First-principles data

Cu2FeTi3(PO4)6 (space group P1); r²SCAN+U; average QTAIM atomic volume of Cu 13.0 Å3; average QTAIM atomic volume of Fe 7.5 Å3; average QTAIM atomic volume of Ti 6.7 Å3; average QTAIM atomic volume of P 2.8 Å3; average QTAIM atomic volume of O 15.3 Å3
C$_{12}$H$_{12}$ClNO$_{3}$ (space group P-1); r²SCAN+rVV10; energy spacing of the two uppermost valence bands 0.11 eV
HfTiSb (space group P4/nmm); r2SCAN; EFG tensor eigenvalue V$_{zz}$ for Hf -12.6 ×10²¹ V/m²; EFG asymmetry parameter η at the Hf site 0.00; Hf NQCC (absolute value) 1025 MHz; highest pure quadrupole resonance frequency of hafnium 220 MHz; EFG tensor eigenvalue V$_{zz}$ for Ti 2.17 ×10²¹ V/m²; EFG asymmetry parameter η at the Ti site 0.00
Sc$_{5}$GeS$_{4}$ (space group I4/m); r2SCAN; Sc 3d partial density of states at the Fermi level per eV per Sc atom 0.69; Ge 4s partial density of states at the Fermi level per eV per Ge atom 0.004; Ge 4p partial density of states at the Fermi level per eV per Ge atom 0.13; S 3p partial density of states at the Fermi level per eV per S atom 0.056
Mg$_{4}$Pd$_{3}$Pt (space group R-3m); r2SCAN (remark: elastically unstable); calculated density 8.13 g cm⁻³
CaYSe$_{2}$F (space group P4/nmm); r2SCAN; EFG tensor eigenvalue V$_{zz}$ for Ca 1.62 ×10²¹ V/m²; EFG asymmetry parameter η at the Ca site 0.00; Ca NQCC (absolute value) 1.60 MHz; highest pure quadrupole resonance frequency of calcium 0.343 MHz; EFG tensor eigenvalue V$_{zz}$ for Y -5.93 ×10²¹ V/m²; EFG asymmetry parameter η at the Y site 0.00
Ca3NiPd8 (space group R-3m); r2SCAN; average QTAIM atomic volume of Ca 13.3 Å3; average QTAIM atomic volume of Ni 14.8 Å3; average QTAIM atomic volume of Pd 19.9 Å3
Nb4C2BiAs (space group P-6m2); r2SCAN; average QTAIM atomic volume of Nb 13.2 Å3; average QTAIM atomic volume of C 12.2 Å3; average QTAIM atomic volume of Bi 26.5 Å3; average QTAIM atomic volume of As 20.5 Å3